First-principles data

[DFT-HSE06] alpha-Al2O3 (R-3c), Zn on Al's site, in its lowest form at each charge (remark: the supercell may bias an open shell's anisotropy; not checked against measurements): algebraically smallest eigenvalue of P_ij, the elastic dipole tensor, in the 0 charge state (positive if the crystal expands) = 4.5 eV, intermediate principal elastic dipole component, charge 0 (sign convention: positive = expansive) = 7.6 eV, largest principal value of the elastic dipole tensor in charge state 0 (positive for lattice expansion) = 9.5 eV
[DFT-HSE06] alpha-quartz SiO2 (P3221), interstitial C, in its lowest form at each charge (remark: the supercell may bias an open shell's anisotropy; not checked against measurements): lowest principal elastic dipole moment at charge -1 and E_F = E_v (positive sign: defect expands the lattice) = -6.8 eV, intermediate principal value of the force dipole tensor (elastic dipole, positive for dilation of the crystal) in the -1 charge state, E_F at the valence band top = 2.5 eV, maximum eigenvalue of the elastic dipole tensor P_ij for q = -1 and E_F = E_VBM (positive = expansive) = 6.6 eV
[DFT-r2SCAN] GaN, nearest-neighbor Li_{Ga}–v_{N} pair, in its lowest form at each charge (remark: not checked against measurements): lowest principal elastic dipole moment at charge -1 and E_F = E_v (positive sign: defect expands the lattice) = -5.3 eV, intermediate principal value of the force dipole tensor (elastic dipole, positive for dilation of the crystal) in the -1 charge state, E_F at the valence band top = -5.3 eV, maximum eigenvalue of the elastic dipole tensor P_ij for q = -1 and E_F = E_VBM (positive = expansive) = 0.8 eV
[DFT-r2SCAN] Ge, nearest-neighbor C_{Ge}–H_{i} pair, in its lowest form at each charge: lowest principal elastic dipole moment at charge -1 and E_F = E_v (positive sign: defect expands the lattice) = -11.6 eV, intermediate principal value of the force dipole tensor (elastic dipole, positive for dilation of the crystal) in the -1 charge state, E_F at the valence band top = -11.6 eV, maximum eigenvalue of the elastic dipole tensor P_ij for q = -1 and E_F = E_VBM (positive = expansive) = 3.4 eV
[DFT-HSE06] HfZrO4 (Pc, no. 7), nearest-neighbor Al_{Hf}–H_{i} pair, an ordered alloy, in its lowest form at each charge (remark: not checked against measurements): lowest principal elastic dipole moment at charge -2 and E_F = E_v (positive sign: defect expands the lattice) = -3.6 eV, intermediate principal value of the force dipole tensor (elastic dipole, positive for dilation of the crystal) in the -2 charge state, E_F at the valence band top = -0.8 eV, maximum eigenvalue of the elastic dipole tensor P_ij for q = -2 and E_F = E_VBM (positive = expansive) = 10.5 eV
[DD-r2SCAN] Si, nearest-neighbor Bi_{Si}–H_{i} pair, in its lowest form at each charge: algebraically smallest eigenvalue of P_ij, the elastic dipole tensor, in the 0 charge state (positive if the crystal expands) = 9.8 eV, intermediate principal elastic dipole component, charge 0 (sign convention: positive = expansive) = 9.8 eV, largest principal value of the elastic dipole tensor in charge state 0 (positive for lattice expansion) = 11.9 eV
[RPBE] Rh, nearest-neighbor Si_{Rh}–v_{Rh} pair, in the lowest form on its migration path (remark: the same calculation in PBEsol missed its lab check): minimum principal component of the elastic dipole tensor (positive = expansive) = -11.3 eV, intermediate eigenvalue of the elastic dipole tensor (positive for lattice expansion) = -9.6 eV, largest eigenvalue of the defect force-dipole tensor (positive when the defect expands the lattice) = -9.2 eV
[DD-r2SCAN] hexagonal La2O3 (P-3m1), N on O's site next to N on O's site, in its lowest form at each charge (remark: the pair may not be bound; not checked against measurements): lowest principal elastic dipole moment at charge -2 and E_F = E_v (positive sign: defect expands the lattice) = 2.9 eV, intermediate principal value of the force dipole tensor (elastic dipole, positive for dilation of the crystal) in the -2 charge state, E_F at the valence band top = 10.0 eV, maximum eigenvalue of the elastic dipole tensor P_ij for q = -2 and E_F = E_VBM (positive = expansive) = 10.3 eV
[DD-r2SCAN] beta-Si3N4 (P63/m, no. 176), Sb_{Si}, in its lowest form at each charge (remark: not checked against measurements): lowest principal elastic dipole moment at charge +1 and E_F = E_v (positive sign: defect expands the lattice) = 14.8 eV, intermediate principal value of the force dipole tensor (elastic dipole, positive for dilation of the crystal) in the +1 charge state, E_F at the valence band top = 16.5 eV, maximum eigenvalue of the elastic dipole tensor P_ij for q = +1 and E_F = E_VBM (positive = expansive) = 16.7 eV
[DFT-HSE06] MgO, B_{i}, in the lowest form on its migration path (remark: the supercell may bias an open shell's anisotropy; not checked against measurements): lowest principal elastic dipole moment at charge -1 and E_F = E_v (positive sign: defect expands the lattice) = 25.6 eV, intermediate principal value of the force dipole tensor (elastic dipole, positive for dilation of the crystal) in the -1 charge state, E_F at the valence band top = 25.6 eV, maximum eigenvalue of the elastic dipole tensor P_ij for q = -1 and E_F = E_VBM (positive = expansive) = 26.8 eV
[DFT-PBEsol] fluorite-type CoSi2, C_{Si} (remark: not checked against measurements): minimum principal component of the elastic dipole tensor (positive = expansive) = -13.1 eV, intermediate eigenvalue of the elastic dipole tensor (positive for lattice expansion) = -13.1 eV, largest eigenvalue of the defect force-dipole tensor (positive when the defect expands the lattice) = 2.2 eV
[DFT-HSE06] sinoite (Si2N2O), Fe_{Si}, in its lowest form at each charge (remark: the supercell may bias an open shell's anisotropy; not checked against measurements): algebraically smallest eigenvalue of P_ij, the elastic dipole tensor, in the 0 charge state (positive if the crystal expands) = 0.3 eV, intermediate principal elastic dipole component, charge 0 (sign convention: positive = expansive) = 5.7 eV, largest principal value of the elastic dipole tensor in charge state 0 (positive for lattice expansion) = 7.5 eV
[DD-r2SCAN] C (Fd-3m, no. 227), Zr_{i}, in the lowest form on its migration path (remark: depends on the cell's size; the same calculation in r2SCAN missed its lab check): algebraically smallest eigenvalue of P_ij, the elastic dipole tensor, in the 0 charge state (positive if the crystal expands) = 54.1 eV, intermediate principal elastic dipole component, charge 0 (sign convention: positive = expansive) = 63.8 eV, largest principal value of the elastic dipole tensor in charge state 0 (positive for lattice expansion) = 125.4 eV
[DFT-HSE06] HfO2 (Pca21), interstitial Ni, in the lowest form on its migration path (remark: the supercell may bias an open shell's anisotropy; not checked against measurements): lowest principal elastic dipole moment at charge +2 and E_F = E_v (positive sign: defect expands the lattice) = 12.9 eV, intermediate principal value of the force dipole tensor (elastic dipole, positive for dilation of the crystal) in the +2 charge state, E_F at the valence band top = 16.0 eV, maximum eigenvalue of the elastic dipole tensor P_ij for q = +2 and E_F = E_VBM (positive = expansive) = 32.3 eV
[DFT-HSE06] zinc-blende SiGe, C_{i}, an ordered alloy, in its lowest form at each charge (remark: not checked against measurements): lowest principal elastic dipole moment at charge +1 and E_F = E_v (positive sign: defect expands the lattice) = -4.3 eV, intermediate principal value of the force dipole tensor (elastic dipole, positive for dilation of the crystal) in the +1 charge state, E_F at the valence band top = 6.9 eV, maximum eigenvalue of the elastic dipole tensor P_ij for q = +1 and E_F = E_VBM (positive = expansive) = 14.7 eV
[DFT-PBEsol] tetragonal GeO2, Mn_{i}, in the lowest form on its migration path (remark: the supercell may bias an open shell's anisotropy; not checked against measurements): lowest principal elastic dipole moment at charge +3 and E_F = E_v (positive sign: defect expands the lattice) = 14.1 eV, intermediate principal value of the force dipole tensor (elastic dipole, positive for dilation of the crystal) in the +3 charge state, E_F at the valence band top = 24.3 eV, maximum eigenvalue of the elastic dipole tensor P_ij for q = +3 and E_F = E_VBM (positive = expansive) = 34.1 eV